HSE06 predicts that zinc metagermanate ilmenite has a computed band-gap energy of 4.45 eV.
DD-r2SCANH with spin-orbit coupling gives In6Ga2SeS7 (Pm) a computed band-gap energy of 2.35 eV.
rev-vdW-DF2 predicts that MgH2 (Cmce) has a computed band-gap energy of 3.73 eV.
HSE06 gives the magnesium zinc oxide MgZn4O5 (I-4) a computed band-gap energy of 2.93 eV. In the lab, Zn0.8Mg0.2O (alloy, wurtzite, P63mc) shows an optical gap of 3.75 eV (film, 300 K, nominal composition, Mg fraction 0.1725 by EDX, Tauc plot of absorption).